First-principles data

- zinc-blende ZnS(110), with one H2S for each top Zn, a third of them split into SH and H, surface S atom (bonded to H and Zn, and to In of the adsorbate; donating an H bond to S; 0.1 Å below the adsorbate-free surface's top heavy atom; one of 2 alike) beside the adsorbed product of the step S-H* + InMe3 → S-InMe2* + CH4, coverage 0.82 per nm²: HSE06 ΔSCF on r2SCAN+rVV10 geometries (remark: its lab check passed, but had no case like this; the surface is metastable, as it has a lower form; the product may have lower forms) binding energy E$_b$ of the sulfur 2p3/2 level with respect to the vacuum level of the surface without adsorbates (calibrated to one measured line) 167.08 eV, S 2p3/2 relative binding energy (substrate line set to zero) 0.72 eV